According to r2SCAN+U, Ag2CuCoO4 (space group No. 10) has a me* (4° from a*) of 0.36 m₀, an electron effective mass along the b axis of 1.0 m₀ and an electron effective mass along a direction 4° from [001] of 1.6 m₀.

At the r2SCAN+rVV10 level, RhSBr (space group No. 12) shows an electron effective mass along a direction 3° from [001] of 0.23 m₀, an electron effective mass along the b axis of 0.87 m₀ and a me* (3° from a*) of 1.5 m₀.

At the DFT-r2SCAN level, Li2CuCl4 (space group No. 12) shows an electron effective mass along a direction 7° from [101] of 24 m₀ and an electron effective mass along the b axis of 25 m₀.

At the r2SCAN+rVV10 level, Nb3SeI3Br3Cl (space group No. 156) shows an electron mass m* in the basal (ab) plane of 4.7 m₀ and an electron effective mass along the c axis of 1.1 m₀.

At the r2SCAN+U level, Nd3FeO6 (space group Cmc21) shows an electron effective mass along the c axis of 4.8 m₀, an electron effective mass along a of 7.7 m₀ and an electron effective mass along the b axis of 8.1 m₀.

At the r2SCAN+rVV10 level, RbDy2CuSe4 (space group No. 63) shows an electron effective mass along a of 0.28 m₀, an electron effective mass along the b axis of 1.0 m₀ and an electron effective mass along the c axis of 2.2 m₀.

At the DFT-r2SCAN level, Ba2PuPoO6 (space group No. 12) shows a me* (14° from a*) of 1.7 m₀, an electron effective mass along a direction 14° from [001] of 5.2 m₀ and an electron effective mass along the b axis of 5.5 m₀.

According to DFT-r2SCAN, CsEu(SeO4)2 (space group No. 148) has an electron mass m* in the basal (ab) plane of 45 m₀.

At the r2SCAN+U level, KNiRhF6 (space group No. 74) shows an electron effective mass along the b axis of 1.2 m₀.

At the r2SCAN+rVV10 level, AgPSe4 (space group No. 2) shows an electron effective mass along a direction 4° from [001] of 0.43 m₀, a me* (19° from a*) of 1.6 m₀ and an electron effective mass me* (19° off the b-axis) of 4.2 m₀.

At the r2SCAN+U level, K2Ni(H2P2O7)2·2H2O (space group No. 2) shows an electron effective mass in a direction tilted 9 degrees from the a axis of 30 m₀.

At the DFT-r2SCAN level, CsCuSc2S4 (space group No. 63) shows an electron effective mass along a of 0.43 m₀, an electron effective mass along the c axis of 3.1 m₀ and an electron effective mass along the b axis of 5.6 m₀.